Calculated properties

crystal & space group & system & functional & remark & result \\
\hline
rhombohedral Ni3Ge2 & R-3m, #166 & (0001) surface, d_slab = 12.2 Å & HISS & - & density of states within about 0.2 eV of the Fermi level 0.380 states/eV per atom \\
orthorhombic TaRh2 & Cmcm, #63 & (001) surface, d_slab = 5.8 Å & PBEsol & - & density of states within about 0.2 eV of the Fermi level 0.903 states/eV per atom \\
rhombohedral Sc4Rh2Ga & R-3m, #166 & (0001) surface, d_slab = 21.8 Å & HSE06 & - & density of states within about 0.2 eV of the Fermi level 0.392 states/eV per atom \\
CaCo2Si2 & I4/mmm & - & LDA & - & density of states within about 0.2 eV of the Fermi level 0.433 states/eV per atom \\
orthorhombic Ti2AlO5 & Cmcm, #63 & (001) surface, d_slab = 4.8 Å & BLYP+U & - & density of states within about 0.2 eV of the Fermi level 0.573 states/eV per atom \\
ZrAu2Ga & - & (110) film, ~9 Å thick, outermost Au replaced by Cu & r2SCAN & - & density of states within about 0.2 eV of the Fermi level 0.573 states/eV per atom \\
Li2BaMg2Si2 & R-3m & - & BLYP & - & density of states within about 0.2 eV of the Fermi level 0.106 states/eV per atom \\
tetragonal LaRuNAs & P4/nmm, #129 & (100) surface, d_slab = 4.0 Å & BLYP & - & density of states within about 0.2 eV of the Fermi level 0.673 states/eV per atom \\
tetragonal TiVGe & P4/nmm, #129 & (001) surface, d_slab = 21.0 Å & MVS & - & density of states within about 0.2 eV of the Fermi level 0.682 states/eV per atom; spin polarisation near the Fermi level 23.41 %; largest spin moment on one atom 0.755 μB \\
Y3Cu4Si2 & C2/m & (001) surface, 15.3 Å film & PBEsol & doubtful: the cells may differ in a second way, such as a distortion that only some of them made, so their differences needn't come from the stated change & density of states within about 0.2 eV of the Fermi level 0.493 states/eV per atom \\
tetragonal Sr2Pd & I4/mcm, #140 & (100) surface, d_slab = 11.1 Å & PBEsol & - & density of states within about 0.2 eV of the Fermi level 0.542 states/eV per atom \\
hexagonal Mg3Y3PtSi2 & P-62m, #189 & (10-10) surface, d_slab = 12.4 Å & LDA & - & density of states within about 0.2 eV of the Fermi level 0.457 states/eV per atom \\
tetragonal Au2AgZn & P4/mmm, #123 & - & LDA (VWN) & - & density of states within about 0.2 eV of the Fermi level 0.274 states/eV per atom; mean Fermi velocity 10.50 10⁵ m/s \\
WN & Pm-3m & - & PBEsol & - & density of states within about 0.2 eV of the Fermi level 0.288 states/eV per atom \\
hexagonal Cu11Al & P-62m, #189 & (10-10) surface, d_slab = 3.8 Å & BEEF-vdW & - & density of states within about 0.2 eV of the Fermi level 0.349 states/eV per atom \\
tetragonal ScNbSi & P4/nmm, #129 & (100) surface, d_slab = 9.6 Å & TASK & - & density of states within about 0.2 eV of the Fermi level 0.932 states/eV per atom \\